Calculated properties

Within r2SCAN+rVV10//rev-vdW-DF2, the reaction MoH2Cp2* → MoH2(cyclo[CCHCHCHCH])(Cp)* + H* on Mo(110) precovered with 6.8 O per nm² (slab area 1.75 × 10⁻¹⁴ cm² per cell) (remark: the same calculation in rev-vdW-DF2 missed its lab check on clean surfaces' barriers; an adsorbate's ring lies on the surface, and has nearly left its metal) is found to have an activation energy from the adsorbed reactant of 1.31 eV.
the reaction Rh(Me-amd)(CO)2* → Rh(CO)2* + Me-amd* on Rh(111) precovered with 10.2 O per nm² (1.57 nm² cell, Me-amd: N,N'-dimethylacetamidinate) was studied in optB88-vdW//rev-vdW-DF2 (remark: the same calculation in rev-vdW-DF2 missed its lab check on clean surfaces' barriers; DFT didn't follow the whole path), where its activation energy from the adsorbed reactant equals 1.04 eV and its E_TS relative to the gas-phase reactant equals -0.91 eV.
the reaction CH2C(CH)N* → CHC(CH)N* + H* on Co/Si-terminated CoSi2(110) was studied in optB88-vdW//rev-vdW-DF2 (remark: the same calculation in rev-vdW-DF2 missed its lab check), where its activation energy from the adsorbed reactant equals 0.66 eV.
IrF6* → IrF5* + F* on Al-precovered Al/Ir-terminated IrAl(110) (3.9 Al/nm²) (slab area 1.02 × 10⁻¹⁴ cm² per cell) was studied in r2SCAN+rVV10//rev-vdW-DF2 (remark: the same calculation in rev-vdW-DF2 missed its lab check on clean surfaces' barriers; an adsorbed state may be short-lived; it may split as it lands; only an estimate, as no saddle converged), where its activation energy from the adsorbed reactant equals 0.03 eV.
the reaction CH3* → CH2* + H* on Si-terminated tetragonal MoSi2(112) precovered with 6.5 CH3 per nm² (slab area 1.24 × 10⁻¹⁴ cm² per cell) was studied in optB88-vdW//rev-vdW-DF2 (remark: the same calculation in rev-vdW-DF2 missed its lab check on clean surfaces' barriers; the surface itself rearranges; the layer rearranges into a higher form than its reference, and a lower one may exist; the layer has a lower arrangement that the search missed; may include a further rebuilding of the surface), where its activation energy from the adsorbed reactant equals 0.56 eV.
CH3CH(CH3)OH* dissociating to CH3CH(CH3)O* + H* on Ru(0001) at 1.9 chd/nm² (1.59 nm² cell, chd: 1,3-cyclohexadiene) was studied in RPBE//rev-vdW-DF2 (remark: the reactant is unbound in this method, so this means little), where its activation energy from the adsorbed reactant equals 0.68 eV.
Within RPBE//rev-vdW-DF2, cleavage of AlClI3* into AlClI2* + I* on a D0₂₃ ZrAl3(110) slab terminated by Al (remark: an earlier saddle may be higher) is found to have an activation energy from the adsorbed reactant of 0.24 eV.
SiF2I2* → SiF2I* + I* on the Si-terminated Mo5Si3(110) surface was studied in r2SCAN+rVV10//rev-vdW-DF2 (remark: the same calculation in rev-vdW-DF2 missed its lab check), where its activation energy from the adsorbed reactant equals 0.23 eV and its E_TS relative to the gas-phase reactant equals -0.36 eV.
Within r2SCAN+rVV10//rev-vdW-DF2, the reaction HfCpNCl2* → HfCpCl2* + N* on Hf/N-terminated HfN(100) (remark: the same calculation in rev-vdW-DF2 missed its lab check; the saddle has no imaginary mode on a rigid slab) is found to have an activation energy from the adsorbed reactant of 2.09 eV.
the reaction C2H5* → C2H4* + H* on Al-terminated NiAl(100) was studied in optB88-vdW//rev-vdW-DF2 (remark: the same calculation in rev-vdW-DF2 missed its lab check), where its activation energy from the adsorbed reactant equals 1.07 eV.
Within optB88-vdW//rev-vdW-DF2, CH3OH* → CH3O* + H* on Ir(111) with 2.5 Me-amd per nm² (1.61 nm² cell, Me-amd: N,N'-dimethylacetamidinate) (remark: the same calculation in rev-vdW-DF2 missed its lab check on clean surfaces' barriers) is found to have an activation energy from the adsorbed reactant of 0.74 eV and a transition-state energy relative to the separately adsorbed products of 0.57 eV.
Within optB88-vdW//rev-vdW-DF2, the reaction Ti(N(CH3)2)3(Cp)* → Ti(cyclo[CCHCHCHCH])(N(CH3)2)3* + H* on Si-terminated C54-TiSi2(111) precovered with 7.7 CH3 per nm² (slab area 1.82 × 10⁻¹⁴ cm² per cell) (remark: the same calculation in rev-vdW-DF2 missed its lab check on clean surfaces' barriers; the surface itself rearranges; an adsorbed state may be short-lived; the barrier may be too high, as the path starts above the reactants' lowest state; the layer rearranges into a higher form than its reference, and a lower one may exist) is found to have an activation energy from the adsorbed reactant of 3.08 eV.
the reaction AlH2(EtCp)* → AlH2* + (EtCp)* on Al-terminated Ni2Al3(10-11) was studied in optB88-vdW//rev-vdW-DF2 (remark: the same calculation in rev-vdW-DF2 missed its lab check; an adsorbate's ring lies on the surface, and has nearly left its metal), where its activation energy from the adsorbed reactant equals 0.43 eV.
Within r2SCAN+rVV10//rev-vdW-DF2, SiH3Cl* → SiH3* + Cl* over Si-terminated NiSi2(111) in the presence of 7.8 CO per nm² (slab area 1.15 × 10⁻¹⁴ cm² per cell) (remark: the same calculation in rev-vdW-DF2 missed its lab check on clean surfaces' barriers; the surface itself rearranges; the layer rearranges into a lower form than its reference; an adsorbed state may be short-lived; the layer has a lower arrangement that the search missed; counts from the reactant's rearranged layer; the top may be too high, as its layer is in a higher form than the reactant's; the layer is metastable) is found to have an activation energy from the adsorbed reactant of 1.32 eV.
Within optB88-vdW//rev-vdW-DF2, Si3H8* → SiH3SiH2SiH2* + H* over Si-terminated Mo3Si(110) in the presence of 3.7 N(CH3)2 per nm² (slab area 1.35 × 10⁻¹⁴ cm² per cell) (remark: the same calculation in rev-vdW-DF2 missed its lab check on clean surfaces' barriers; the layer rearranges into a higher form than its reference, and a lower one may exist; an adsorbate has partly split; the search may have missed a lower arrangement of the layer) is found to have an activation energy from the adsorbed reactant of 0.32 eV.
the dissociation of Mo(NH2)(CO)4* into Mo(CO)4* and NH2* on Mo/N-terminated β-Mo2N(001) was studied in rev-vdW-DF2 (remark: this method missed its lab check; a ligand is bound by another atom than usual), where its activation energy from the adsorbed reactant equals 0.82 eV.
Within rev-vdW-DF2, I stripping from SiI3N(C(CH3)(NCH(CH3)2))(CH(CH3)2)* to SiI2N(C(CH3)(NCH(CH3)2))(CH(CH3)2)* + I* on NiSi(010) with Ni/Si termination (axes b < a < c) (remark: this method missed its lab check; the surface itself rearranges; a lower, chelated state may have been missed) is found to have an activation energy from the adsorbed reactant of 0.21 eV.
Within rev-vdW-DF2, RuH(ads) → Ru(ads) + H(ads) on mixed Al/Ru-terminated RuAl(110) (remark: this method missed its lab check; the top lies below the separated reactants or products) is found to have an activation energy from the adsorbed reactant of -0.01 eV.
the reaction Al(CH3CH(CH2)CH3)(iPr-amd)* → Al(CH3CH(CH2)CH3)* + iPr-amd* on Al/Cu-terminated θ-CuAl2(101) (iPr-amd: N,N'-diisopropylacetamidinate) was studied in RPBE//rev-vdW-DF2 (remark: the barrier may be too low, as DFT didn't follow the whole path), where its activation energy from the adsorbed reactant equals 1.08 eV.
Within RPBE//rev-vdW-DF2, the reaction SiCl4* → SiCl3* + Cl* on Ru/Si-terminated CsCl-type RuSi(110) precovered with 16.5 Ru per nm² (0.97 nm² cell) (remark: the program warned about an electronic state; the saddle is mainly another motion than the bond's breaking; DFT didn't follow the whole path; further bonds break past the saddle; the reactant is unbound in this method, so this means little) is found to have an activation energy from the adsorbed reactant of 0.15 eV.
Si2H6 decomposition (Si2H6* → 2 SiH3*) on Si-terminated TaSi2(10-12) predosed with 7.9 CH3O per nm² (slab area 1.53 × 10⁻¹⁴ cm² per cell) was studied in RPBE//rev-vdW-DF2 (remark: the surface itself rearranges; the layer rearranges into a lower form than its reference; an adsorbed state may be short-lived; it may split as it lands; the layer has a lower arrangement that the search missed; counts from the reactant's rearranged layer; the top may be too high, as its layer is in a higher form than the reactant's; the search may have missed a lower arrangement of the layer; may include a further rebuilding of the surface; the reactant is unbound in this method, so this means little), where its activation energy from the adsorbed reactant equals 3.13 eV.
Within RPBE//rev-vdW-DF2, Co(CO)2* → Co(CO)* + CO* on the (110) face of CoAl, Al/Co-terminated, with 6.6 CO nm⁻² preadsorbed (slab area 0.91 × 10⁻¹⁴ cm² per cell) (remark: the program warned about an electronic state; the layer rearranges into a higher form than its reference, and a lower one may exist) is found to have an activation energy from the adsorbed reactant of 0.67 eV.
Within rev-vdW-DF2, the reaction AlH3(N(CH3)3)* → AlH3* + N(CH3)3* on Al/Sc-terminated Al3Sc(111) precovered with 2.5 (MeCp) per nm² (slab area 2.03 × 10⁻¹⁴ cm² per cell) (remark: this method missed its lab check on clean surfaces' barriers; the surface itself rearranges; the layer rearranges into a higher form than its reference, and a lower one may exist; it may split as it lands; may include a further rebuilding of the surface) is found to have an activation energy from the adsorbed reactant of 0.55 eV.
the reaction SiH2Cl2* → SiH2Cl* + Cl* on Si-terminated PtSi(011) (axes b < a < c) precovered with 15.8 Si per nm² (1.58 nm² cell) was studied in r2SCAN+rVV10//rev-vdW-DF2 (remark: the same calculation in rev-vdW-DF2 missed its lab check on clean surfaces' barriers; the search may have missed a lower arrangement of the layer), where its activation energy from the adsorbed reactant equals 0.60 eV and its E_TS relative to the gas-phase reactant equals 0.17 eV.
Within r2SCAN+rVV10//rev-vdW-DF2, CH2C(C)CH2* → CH2C(C)CH* + H*, Al/Cu-terminated η2-CuAl(001), axes b < c < a (remark: the same calculation in rev-vdW-DF2 missed its lab check) is found to have an activation energy from the adsorbed reactant of 2.11 eV.